Task: estimate the GGA-PBEsol result for ErIrSi₃ (erbium iridium silicide) [I4mm] (under uniaxial strain of -0.8% in the [001] direction).
Answer: volume 16.7 Å³ per atom

Task: estimate the HSE result for Y₄Po₃Te [Pm3̄m].
Answer: bulk modulus 60 GPa

Task: estimate the PET-OMAD-S (machine-learned potential) result for BiCdZnNaKSb [P3m1].
Answer: shear modulus (Hill average) 12.63 GPa, Young's modulus (Hill average) 32.03 GPa, elastic constant C11 59.85 GPa, elastic constant C12 22.01 GPa, elastic constant C13 15.97 GPa and elastic constant C33 18.94 GPa

Task: estimate the EAM (force field) result for Cu2Al3 [P-3m1] (+0.8% uniaxial strain along [1-100]).
Answer: energy relative to the unstrained cell 0.741 meV/atom and uniaxial stress, positive in tension 2.214 GPa

Q: What does MS1 give for intermetallic MgPd₅Ag₂ [I4/mmm]?
A: The calculated band gap is 0.00 eV.

Task: estimate the PET-OMat-S (machine-learned potential) result for Y2MnCuSi4 [Amm2].
Answer: lowest optical phonon at the zone centre (negative if imaginary) 71.37 cm⁻¹

Task: estimate the SevenNet-0 (machine-learned potential) result for intermetallic Ti₃Ru₅Al₂ [P4/mmm] (remark: without LO-TO splitting).
Answer: highest zone-center phonon frequency 335 cm⁻¹

Task: estimate the GGA-PBEsol result for Mo₂Ge₃ (molybdenum germanide) [C2/m].
Answer: volume 15.1 Å³ per atom

Q: What does BLYP give for RhPt8 [I4/mmm] (remark: doubtful: it includes the strain energy of another functional's geometry)?
A: The formation energy is 0.09 eV per atom.

Task: estimate the rev-vdW-DF2 result for Al2NAs [Pmma].
Answer: density of states within about 0.2 eV of the Fermi level 0.030 states/eV per atom

Task: estimate the r2SCAN+rVV10 result for TiSn3S7Te [P3m1] (+2.4% uniaxial strain along [11-20], other dimensions held).
Answer: energy relative to the unstrained cell 4.379 meV/atom and uniaxial stress, positive in tension 2.660 GPa

Q: What does PET-MAD-S 1.6 (machine-learned potential) give for ZrSc₃N₄ (zirconium scandium nitride) [Pm3̄m]?
A: The shear modulus (Hill average) is 173.8 GPa, the Young's modulus (Hill average) is 409.2 GPa, the elastic constant C11 is 455.3 GPa, the elastic constant C12 is 89.03 GPa, the elastic constant C44 is 167.9 GPa and the Poisson's ratio (Hill average) is 0.177.

Q: What does r²SCAN give for ordered Sn₀.₁₂₅Ge₀.₁₂₅Si₀.₇₅ [I4̄] (under biaxial strain of +1.2% in the (100) plane)?
A: The mean electron effective mass is 0.27 electron masses.

Q: What does GGA-PBEsol give for Al₃CuAs₂S₂ [P4̄m2] (using the CuAl₃As₂Se₂ cell parameters)?
A: The shear modulus (Hill average) is 35.59 GPa, the Young's modulus (Hill average) is 87.58 GPa, the elastic constant C11 is 114.4 GPa, the elastic constant C12 is 15.14 GPa and the elastic constant C13 is 36.07 GPa.

Task: estimate the MACE-MPA-0 (machine-learned potential) result for PuIr₂Si₂ (plutonium iridium silicide) [P4/nmm] (remark: not the ground state).
Answer: volume 17.1 Å³ per atom

Q: What does r²SCAN give for gallium niobate (GaNbO₄) [C2/m] (+4.5% biaxial strain parallel to (001), zero out-of-plane strain) (remark: doubtful)?
A: The hole mass (harmonic mean over directions) is 3.956 m_e.

Q: What does r²SCAN give for SnAg₄SiS₂Te₄ [Cm] (under uniaxial strain of +3.6% in the [010] direction)?
A: The energy relative to the unstrained cell is 3.086 meV/atom and the uniaxial stress, positive in tension is 0.949 GPa.

Q: What does r²SCAN give for HfW₂N (hafnium tungsten nitride) [P4/nmm]?
A: The bulk modulus is 289 GPa.

Task: estimate the PBEsol+SOC result for EuAg2Si2 [I4/mmm].
Answer: net magnetic moment 1.34 μB per atom

Q: What does GGA-PBEsol give for Si₅S₆ [C2/m] (under uniaxial strain of +0.8% in the [100] direction)?
A: The density of states within about 0.4 eV of the Fermi level is 0.287 states/eV per atom, the energy relative to the unstrained cell is 0.334 meV/atom and the uniaxial stress, positive in tension is 0.811 GPa.

Task: estimate the r²SCAN result for intermetallic Pt₂AgCuAl₆ [P3m1].
Answer: density 7.526 g/cm³, mean distance to the nearest neighbour 2.507 Å, lattice constant a 4.228 Å, lattice constant c 10.31 Å and mean distance from the Pt site to its 11 nearest neighbours 2.699 Å

Q: What does SCAN+rVV10 give for intermetallic MgIrAgIn [P4̄2m] (remark: doubtful: it includes the strain energy of another functional's geometry)?
A: The formation energy is -0.23 eV per atom.

Q: What does r²SCAN give for intermetallic Ag₉Zn [P4/m]?
A: The calculated band gap is 0.00 eV.

Task: estimate the r²SCAN result for intermetallic CaY₃Al₈ [R3m].
Answer: volume 20.4 Å³ per atom